Si_i in zinc blende SiC (3C polytype, charge +3, spin 1/2, about C3v symmetry, nucleus: C with 4 Si at 1.87 to 1.89 Å, 6.45 Å from the atom with the most spin, mean of 6 alike) was studied in HSE06 (remark: the cell is far too small for this state), where its isotropic ¹³C hyperfine coupling constant equals 16.3 MHz, its dipolar part of the ¹³C hyperfine interaction, (A∥ − A_iso)/2 equals -0.01 MHz, its spin-up minus spin-down electron count in the atom's Voronoi cell equals 0.003 electrons and its atomic s spin population ρs (PAW sphere) equals 0.002 electrons.
Y_C in diamond (C) (charge 0, spin 1/2, about Cs symmetry, nucleus: C with 4 C at 1.51 to 1.56 Å, 2.2 Å from the atom with the most spin, mean of 2 alike) was studied in DD-PBE0 on HSE06 geometries, where its isotropic ¹³C hyperfine coupling constant equals 25.3 MHz, its dipolar part of the ¹³C hyperfine interaction, (A∥ − A_iso)/2 equals 2.63 MHz and its spin-up minus spin-down electron count in the atom's Voronoi cell equals 0.022 electrons.